half-Heusler ZrIrSb, element: Sb by PBEsol, harmonic => single-axis r.m.s. vibration amplitude of antimony at 298 K calculated with the PBEsol functional 0.062 Å
half-Heusler HfIrSb, element: Sb by PBEsol, harmonic => single-axis r.m.s. vibration amplitude of antimony at 298 K calculated with the PBEsol functional 0.061 Å